First-principles data

At the r²SCAN with spin–orbit coupling + Boltzmann transport with a constant mean free path level, Ni3Sn (space group Pmmn, no. 59) (r2SCAN cell and atomic positions, with b > c > a) (remark: the same calculation in r2SCAN missed its lab check; the mean Hall coefficient's sign depends on the scattering that is assumed) shows an ordinary Hall coefficient R0 at 295 K in a weak field parallel to a (negative for electron-like carriers) of -0.150 ×10⁻¹⁰ m³/C, an ordinary Hall coefficient R0 at 295 K in a weak field parallel to b (negative for electron-like carriers) of -1.87 ×10⁻¹⁰ m³/C, a low-field ordinary Hall coeff. (295 K, B ∥ c, n-type negative) of 0.693 ×10⁻¹⁰ m³/C and an ordinary Hall coefficient R0 in the weak-field limit at 295 K, averaged over directions (negative for electron-like carriers) of -0.444 ×10⁻¹⁰ m³/C.
At the HSE06 + Boltzmann transport with a constant mean free path level, LuAgSn (space group P-62m, no. 189) (r2SCAN-relaxed structure) (remark: the same calculation in r2SCAN missed its lab check; so anisotropic that a polycrystal's value can lie far from the mean) shows an ordinary Hall coefficient R0 at 295 K in a weak field parallel to a (negative for electron-like carriers) of -32.1 ×10⁻¹⁰ m³/C, a low-field ordinary Hall coeff. (295 K, B ∥ c, n-type negative) of 56.3 ×10⁻¹⁰ m³/C and an ordinary Hall coefficient R0 in the weak-field limit at 295 K, averaged over directions (negative for electron-like carriers) of -2.65 ×10⁻¹⁰ m³/C.
At the PBEsol + Boltzmann transport with a constant mean free path level, AlB2 (space group P6/mmm, no. 191) (r2SCAN-relaxed structure) (remark: the same calculation in r2SCAN missed its lab check) shows an ordinary Hall coefficient R0 at 295 K in a weak field parallel to a (negative for electron-like carriers) of -1.85 ×10⁻¹⁰ m³/C, a low-field ordinary Hall coeff. (295 K, B ∥ c, n-type negative) of -0.039 ×10⁻¹⁰ m³/C and an ordinary Hall coefficient R0 in the weak-field limit at 295 K, averaged over directions (negative for electron-like carriers) of -1.25 ×10⁻¹⁰ m³/C.
At the LAK + Boltzmann transport with a constant relaxation time level, T2-phase Ta5GeB2 (r2SCAN-relaxed structure) (remark: the same calculation in r2SCAN missed its lab check on Hall coefficients for a constant mean free path) shows an ordinary Hall coefficient R0 at 295 K in a weak field parallel to a (negative for electron-like carriers) of 5.24 ×10⁻¹⁰ m³/C, a low-field ordinary Hall coeff. (295 K, B ∥ c, n-type negative) of 5.57 ×10⁻¹⁰ m³/C and an ordinary Hall coefficient R0 in the weak-field limit at 295 K, averaged over directions (negative for electron-like carriers) of 5.35 ×10⁻¹⁰ m³/C.
At the LAK + Boltzmann transport with a constant relaxation time level, Ti2Ni2In (space group P42/mnm) (r2SCAN structure) (remark: the same calculation in r2SCAN missed its lab check on Hall coefficients for a constant mean free path; so anisotropic that a polycrystal's value can lie far from the mean) shows an ordinary Hall coefficient R0 at 295 K in a weak field parallel to a (negative for electron-like carriers) of 3.62 ×10⁻¹⁰ m³/C, a low-field ordinary Hall coeff. (295 K, B ∥ c, n-type negative) of 7.23 ×10⁻¹⁰ m³/C and an ordinary Hall coefficient R0 in the weak-field limit at 295 K, averaged over directions (negative for electron-like carriers) of 4.82 ×10⁻¹⁰ m³/C.
According to r²SCAN + Boltzmann transport with a constant relaxation time, Pd5Cu5B2 (space group F-43m, no. 216) (r2SCAN-relaxed structure) (remark: this method missed its lab check on Hall coefficients for a constant mean free path; may not be converged) has an ordinary low-field Hall coefficient RH at 295 K (negative for electrons) of -3.98 ×10⁻¹⁰ m³/C.
At the r²SCAN + Boltzmann transport with a constant relaxation time level, TiP (space group P63/mmc, no. 194) (r2SCAN-relaxed structure) (remark: this method missed its lab check on Hall coefficients for a constant mean free path; the mean Hall coefficient's sign depends on the scattering that is assumed) shows an ordinary Hall coefficient R0 at 295 K in a weak field parallel to a (negative for electron-like carriers) of 2.39 ×10⁻¹⁰ m³/C, a low-field ordinary Hall coeff. (295 K, B ∥ c, n-type negative) of -1.19 ×10⁻¹⁰ m³/C and an ordinary Hall coefficient R0 in the weak-field limit at 295 K, averaged over directions (negative for electron-like carriers) of 1.20 ×10⁻¹⁰ m³/C.
According to LAK + Boltzmann transport with a constant mean free path, ε1-Cu3Ge (space group Pmmn, no. 59) (r2SCAN cell and atomic positions, with b > c > a) (remark: the same calculation in r2SCAN missed its lab check) has an ordinary Hall coefficient R0 at 295 K in a weak field parallel to a (negative for electron-like carriers) of 2.14 ×10⁻¹⁰ m³/C, an ordinary Hall coefficient R0 at 295 K in a weak field parallel to b (negative for electron-like carriers) of 0.782 ×10⁻¹⁰ m³/C, a low-field ordinary Hall coeff. (295 K, B ∥ c, n-type negative) of 1.18 ×10⁻¹⁰ m³/C and an ordinary Hall coefficient R0 in the weak-field limit at 295 K, averaged over directions (negative for electron-like carriers) of 1.37 ×10⁻¹⁰ m³/C.
According to r²SCAN + Boltzmann transport with a constant mean free path, CaMgPd (space group Pnma, no. 62) (r2SCAN-relaxed structure, b < a < c) (remark: this method missed its lab check; the bands' parts of the mean Hall coefficient nearly cancel, so unequal scattering could change even its sign) has an ordinary Hall coefficient R0 at 295 K in a weak field parallel to a (negative for electron-like carriers) of -1.80 ×10⁻¹⁰ m³/C, an ordinary Hall coefficient R0 at 295 K in a weak field parallel to b (negative for electron-like carriers) of 0.029 ×10⁻¹⁰ m³/C, a low-field ordinary Hall coeff. (295 K, B ∥ c, n-type negative) of -0.899 ×10⁻¹⁰ m³/C and an ordinary Hall coefficient R0 in the weak-field limit at 295 K, averaged over directions (negative for electron-like carriers) of -0.892 ×10⁻¹⁰ m³/C.
According to LAK + Boltzmann transport with a constant mean free path, YCu4Al8 (space group I4/mmm, no. 139) (r2SCAN-relaxed structure) (remark: the same calculation in r2SCAN missed its lab check; a component's sign depends on the scattering that is assumed) has an ordinary Hall coefficient R0 at 295 K in a weak field parallel to a (negative for electron-like carriers) of 1.64 ×10⁻¹⁰ m³/C, a low-field ordinary Hall coeff. (295 K, B ∥ c, n-type negative) of -2.50 ×10⁻¹⁰ m³/C and an ordinary Hall coefficient R0 in the weak-field limit at 295 K, averaged over directions (negative for electron-like carriers) of 0.261 ×10⁻¹⁰ m³/C.
According to PBEsol + Boltzmann transport with a constant relaxation time, ZrBr (space group R-3m, no. 166) (r2SCAN-relaxed structure) (remark: the same calculation in r2SCAN missed its lab check on Hall coefficients for a constant mean free path; without dispersion, so weakly bound layers or chains may lie too far apart; its Fermi surface is small, so slight doping could change this greatly; it has a gap, or nearly one, in some functional, so may be no metal; the mean Hall coefficient's sign depends on the scattering that is assumed; so anisotropic that a polycrystal's value can lie far from the mean; numerically unsure, as it hardly conducts in one direction) has an ordinary Hall coefficient R0 at 295 K in a weak field parallel to a (negative for electron-like carriers) of -45.1 ×10⁻¹⁰ m³/C, a low-field ordinary Hall coeff. (295 K, B ∥ c, n-type negative) of 126 ×10⁻¹⁰ m³/C and an ordinary Hall coefficient R0 in the weak-field limit at 295 K, averaged over directions (negative for electron-like carriers) of 12.0 ×10⁻¹⁰ m³/C.
At the HSE06 + Boltzmann transport with a constant relaxation time level, paolovite (Pd2Sn) (r2SCAN-relaxed structure, b < a < c) (remark: the same calculation in r2SCAN missed its lab check on Hall coefficients for a constant mean free path; a component's sign depends on the scattering that is assumed) shows an ordinary Hall coefficient R0 at 295 K in a weak field parallel to a (negative for electron-like carriers) of 0.690 ×10⁻¹⁰ m³/C, an ordinary Hall coefficient R0 at 295 K in a weak field parallel to b (negative for electron-like carriers) of -3.04 ×10⁻¹⁰ m³/C, a low-field ordinary Hall coeff. (295 K, B ∥ c, n-type negative) of 1.88 ×10⁻¹⁰ m³/C and an ordinary Hall coefficient R0 in the weak-field limit at 295 K, averaged over directions (negative for electron-like carriers) of -0.156 ×10⁻¹⁰ m³/C.
According to HSE06 + Boltzmann transport with a constant relaxation time, hexagonal Laves phase ReBe2 (r2SCAN-relaxed structure) (remark: the same calculation in r2SCAN missed its lab check on Hall coefficients for a constant mean free path) has an ordinary Hall coefficient R0 at 295 K in a weak field parallel to a (negative for electron-like carriers) of 0.172 ×10⁻¹⁰ m³/C, a low-field ordinary Hall coeff. (295 K, B ∥ c, n-type negative) of -2.15 ×10⁻¹⁰ m³/C and an ordinary Hall coefficient R0 in the weak-field limit at 295 K, averaged over directions (negative for electron-like carriers) of -0.601 ×10⁻¹⁰ m³/C.
At the r²SCAN + Boltzmann transport with a constant relaxation time level, B19′ ZrCu (r2SCAN-relaxed structure, a < b < c) (remark: this method missed its lab check on Hall coefficients for a constant mean free path; the lattice has imaginary phonons at 295 K in one or more functionals; the mean Hall coefficient's sign depends on the scattering that is assumed) shows an ordinary Hall coefficient R0 in the weak-field limit at 295 K, averaged over directions (negative for electron-like carriers) of -0.584 ×10⁻¹⁰ m³/C.
According to r²SCAN with spin–orbit coupling + Boltzmann transport with a constant mean free path, Y11Ni4In9 (space group Cmmm) (r2SCAN structure, axes c < a < b) (remark: the same calculation in r2SCAN missed its lab check; the mean Hall coefficient's sign depends on the scattering that is assumed; so anisotropic that a polycrystal's value can lie far from the mean) has an ordinary Hall coefficient R0 at 295 K in a weak field parallel to a (negative for electron-like carriers) of -4.18 ×10⁻¹⁰ m³/C, an ordinary Hall coefficient R0 at 295 K in a weak field parallel to b (negative for electron-like carriers) of -4.01 ×10⁻¹⁰ m³/C, a low-field ordinary Hall coeff. (295 K, B ∥ c, n-type negative) of 19.0 ×10⁻¹⁰ m³/C and an ordinary Hall coefficient R0 in the weak-field limit at 295 K, averaged over directions (negative for electron-like carriers) of 3.60 ×10⁻¹⁰ m³/C.
According to PBEsol + Boltzmann transport with a constant relaxation time, AuPb3 (space group I-42m) (r2SCAN structure) (remark: the same calculation in r2SCAN missed its lab check on Hall coefficients for a constant mean free path; a component's sign depends on the scattering that is assumed) has an ordinary Hall coefficient R0 at 295 K in a weak field parallel to a (negative for electron-like carriers) of 2.65 ×10⁻¹⁰ m³/C, a low-field ordinary Hall coeff. (295 K, B ∥ c, n-type negative) of 2.46 ×10⁻¹⁰ m³/C and an ordinary Hall coefficient R0 in the weak-field limit at 295 K, averaged over directions (negative for electron-like carriers) of 2.58 ×10⁻¹⁰ m³/C.